Calculated properties

crystal & system & method & remark & result \\
\hline
undercoordinated Si site (three C neighbors, one dangling bond) to which F has been added near the boundary between SiO$_2$ and the polar planes of 4H-SiC & 0.8 Å into the 4H-SiC from interface 1, the Si face, (0001), of 4H-SiC against SiO2 & HSE06 & one site in one model; the site was built around H, so may be tight; a lower structure may be missing; not checked against measurements & F binding energy at fixed charge state q = 0 (free-atom reference, positive = bound) 5.86 eV; F binding energy E$_b$ (vs. free atom, positive = bound, E$_F$ at the 4H-SiC VBM) 4.14 eV; F removal energy referenced to the free atom at E$_F$ = (E$_c$ + E$_v$)/2 of 4H-SiC (positive if bound) 5.71 eV; energy gain on capture of a neutral F atom from vacuum (Fermi level at the 4H-SiC conduction-band minimum, positive if exothermic) 5.78 eV \\
an O vacancy with added F near the interface of amorphous HfO2 on amorphous In2O3 & 6.5 Å into the amorphous In2O3 from interface 1 & HISS & one site in one model; a lower structure may be missing; not checked against measurements & E$_{bind}$ of F (isolated-atom reference, positive = stable against loss of the atom), E$_F$ at the amorphous In$_2$O$_3$ VBM 2.75 eV; E$_{bind}$ of F (isolated-atom reference, positive = stable against loss of the atom), E$_F$ at mid-gap of amorphous In$_2$O$_3$ 4.23 eV; binding energy E$_b$ referenced to an isolated F atom, positive for a bound state, for the Fermi level at the conduction band minimum of amorphous In$_2$O$_3$ 5.71 eV \\
a Si dangling bond (backed by two O and one Si) with added F near the interface of SiO2 on Si(111) & 1.4 Å into the amorphous SiO2 from interface 1 & HSE06 & one site in one model; the site was built around H, so may be tight; a lower structure may be missing; not checked against measurements & F binding energy at fixed charge state q = 0 (free-atom reference, positive = bound) 6.60 eV; binding energy referenced to a single F atom in vacuum (p-type limit with E$_F$ at the Si VBM, positive for exothermic binding) 5.96 eV; E$_{bind}$ (isolated F atom reference, E$_F$ = E$_V$ + E$_g$/2 of Si, > 0 if bound) 6.52 eV; binding energy referenced to a single F atom in vacuum (n-type limit with E$_F$ at the Si CBM, positive for exothermic binding) 6.60 eV \\
Si dangling bond (backed by two Si and one Ge) with added F near the interface of SiO2 on Si0.75Ge0.25(110) strained to Si & 0.9 Å into the Si0.75Ge0.25 from interface 2 & r2SCAN & one site in one model; the site was built around H, so may be tight; a lower structure may be missing; not checked against measurements & F binding energy at fixed charge state q = 0 (free-atom reference, positive = bound) 5.50 eV; energy released on binding a free F atom when E$_F$ lies at the top of the Si$_{0.75}$Ge$_{0.25}$ valence band 5.50 eV; fluorine binding energy referenced to the isolated atom (Fermi energy at the center of the Si$_{0.75}$Ge$_{0.25}$ bandgap, positive if favorable) 5.50 eV; E$_{bind}$(F) (isolated-atom reference, exothermic positive, E$_F$ = E$_{CBM}$ of Si$_{0.75}$Ge$_{0.25}$) 5.50 eV \\
defect complex of an oxygen vacancy and an added fluorine atom near the a-HfO$_2$/a-In$_3$GaZn$_2$O$_8$ heterointerface & 6.4 Å into the amorphous In3GaZn2O8 from interface 1 & r2SCAN & one site in one model; a lower structure may be missing; not checked against measurements & E$_{bind}$ of F (isolated-atom reference, positive = stable against loss of the atom), E$_F$ at the amorphous In$_3$GaZn$_2$O$_8$ VBM 3.42 eV; E$_{bind}$ of F (isolated-atom reference, positive = stable against loss of the atom), E$_F$ at mid-gap of amorphous In$_3$GaZn$_2$O$_8$ 4.01 eV; binding energy E$_b$ referenced to an isolated F atom, positive for a bound state, for the Fermi level at the conduction band minimum of amorphous In$_3$GaZn$_2$O$_8$ 4.60 eV \\
O vacancy with added F near the interface of orthorhombic Hf0.5Zr0.5O2(100) on amorphous SiO2 & 0.7 Å into the orthorhombic Hf0.5Zr0.5O2 from interface 1 & HISS & one site in one model; not checked against measurements & F binding energy at fixed charge state q = +1 (free-atom reference, positive = bound) 7.03 eV; F binding energy at fixed charge state q = 0 (free-atom reference, positive = bound) 6.59 eV; binding energy (positive if bound) relative to a free F atom (Fermi level at the VBM of orthorhombic Hf0.5Zr0.5O2) 1.99 eV; binding energy (positive if bound) relative to a free F atom (Fermi level at mid-gap of orthorhombic Hf0.5Zr0.5O2) 5.21 eV; binding energy (positive if bound) relative to a free F atom (Fermi level at the CBM of orthorhombic Hf0.5Zr0.5O2) 6.59 eV \\
defect complex of an oxygen vacancy and an added fluorine atom near the a-SiO$_2$/a-InGaZnO$_4$ heterointerface & 2.2 Å into the amorphous InGaZnO4 from interface 1 & r2SCAN & one site in one model; a lower structure may be missing; not checked against measurements & E$_{bind}$ of F (isolated-atom reference, positive = stable against loss of the atom), E$_F$ at the amorphous InGaZnO$_4$ VBM 4.10 eV; E$_{bind}$ of F (isolated-atom reference, positive = stable against loss of the atom), E$_F$ at mid-gap of amorphous InGaZnO$_4$ 4.85 eV; binding energy E$_b$ referenced to an isolated F atom, positive for a bound state, for the Fermi level at the conduction band minimum of amorphous InGaZnO$_4$ 5.61 eV \\
defect complex of an oxygen vacancy and an added fluorine atom near the a-HfO$_2$/a-InGaZnO$_4$ heterointerface & 0.0 Å into the amorphous HfO2 from interface 1 & HSE06 & one site in one model; includes a wider rearrangement of the stack; a lower structure may be missing; not checked against measurements & E$_{bind}$ of F (isolated-atom reference, positive = stable against loss of the atom), E$_F$ at the amorphous InGaZnO$_4$ VBM 1.77 eV; E$_{bind}$ of F (isolated-atom reference, positive = stable against loss of the atom), E$_F$ at mid-gap of amorphous InGaZnO$_4$ 3.08 eV; binding energy E$_b$ referenced to an isolated F atom, positive for a bound state, for the Fermi level at the conduction band minimum of amorphous InGaZnO$_4$ 4.39 eV \\